Calculated properties

According to r2SCAN+rVV10, OsGaOCl4 (No. 12) has a Ga-site bond length averaged over the 8 nearest neighbours of 2.959 Å.
At the r²SCAN level, HgGa2PbCl4 (No. 12) shows a Ga-site bond length averaged over the 8 nearest neighbours of 3.137 Å.